{"formula": "wurtzite gallium nitride", "sg": "P63mc", "case": "interstitial Rh atom, charge +1, spin 1, about C3v symmetry, nucleus: Ga with 4 N at 1.84 to 2.13 Å and 1 Rh at 2.30 Å, 2.3 Å from the atom with the most spin, mean of 3 alike", "xc": "HSE06", "remark": "the isotropic part lacks core polarization", "⁶⁹Ga isotropic hyperfine coupling [MHz]": -38.2, "⁶⁹Ga anisotropic hyperfine parameter b (A∥ = a + 2b) [MHz]": 1.42}